Calculated properties

1. a-InGaZnO4 (low density, 5.24 g/cc), O atom (bonded to 2 In and 2 Zn; 2.70 Å from the defect) at an O vacancy holding one H (charge -1; as H on metal; the missing O was bonded to 2 In and 1 Ga; nearest metals In at 1.6 Å, In at 2.0 Å, In at 2.9 Å, In at 3.5 Å and Ga at 3.5 Å): DFT (r2SCAN) (remark: such values missed their lab check; a learned potential made the glass; metals trap two of the electrons, and in HSE06 such forms are almost never as stable as charge +1) ¹⁷O quadrupolar coupling constant C_Q -2.34 MHz, EFG asymmetry parameter η 0.55